Simulation summary

SrLaAgSe2S (space group Cmcm) | r2SCAN + SOC | undoped Seebeck coefficient with scattering by density of states (900 K) -810 μV/K
Mg2ZnO3 (space group P-3m1), O 1s core level | HSE06 | binding energy from the valence band top 526.84 eV
half-Heusler HfPdSn (space group F-43m, No. 216) | r²SCAN | electronic permittivity 17.3 | ionic permittivity 4.05 | refractive index 4.16 | birefringence 0.000 | reflectance below the gap 0.375 | electronic polarisability 12.7 Å³ per formula unit
ScGaO3 (space group C2/c, No. 15), at a temperature of 600 K | r²SCAN | cubic forces at classical thermal displacements percent of harmonic 22 | four phonon percent of heat carrying phonons scattering 7 | tunnelling percent of conductivity 10